formula & symmetry & functional & bandgap difference (lowest direct − fundamental, DD-r2SCANH) [eV] \\
\hline
MgAl₂SiN₄ & I4̄2m, #121 & DD-r2SCANH & 0.21 \\
Cs₅SnP₃ & P2₁/c, #14 & DD-r2SCANH with spin-orbit coupling & 0.07 \\
Zn₂Ge₃O₈ & P4₃32, #212 & DD-r2SCANH with spin-orbit coupling & 0.06 \\
RbLi₂I₃ & Pmn2₁, #31 & DD-r2SCANH with spin-orbit coupling & 0.00 \\
(NH₄)₃CsGe₄Br₁₂ & R3, #146 & DD-r2SCANH with spin-orbit coupling & 0.00 \\
calcium pyroniobate & Cc, #9 & DD-r2SCANH with spin-orbit coupling & 0.01 \\
dipotassium triselenide & Cmc2₁, #36 & DD-r2SCANH with spin-orbit coupling & 0.10 \\
Zn2PI & I-42d & DD-r2SCANH with spin-orbit coupling & 0.00 \\